Task: estimate the PBEsol ΔSCF on r2SCAN+rVV10 geometries result for a Sn atom (bonded to 4 N, and to O of the surface) of intact adsorbed Sn(NMe2)4 on hydroxyl-covered monoclinic HfO2(-111) with OH densities of 2.3 nm⁻² (terminal) and 2.3 nm⁻² (bridging) (surface coverage 0.76 nm⁻²) (remark: not checked against measurements; at best metastable, as a reacted form is lower).
Answer: ΔE_B(Sn 3d5/2) relative to Sn bonded to 4 N in gas-phase TDMASn -0.33 eV

Q: What does PBEsol ΔSCF on r2SCAN+rVV10 geometries give for a Sn atom (bonded to 4 Cl, and to O of the surface) of intact adsorbed SnCl4 on Si(100)-(2×1) with every dimer capped by one OH and one H, the OH groups aligned on one side of the row (surface coverage 0.85 nm⁻²) (remark: not checked against measurements; the surface is metastable, as it has a lower form; at best metastable, as a reacted form is lower; less sure, as electrons probably drifted into a level that the hole pulls down)?
A: The Sn 3d5/2 CLS relative to Sn coordinated to 4 Cl in an isolated SnCl4 molecule is -3.12 eV.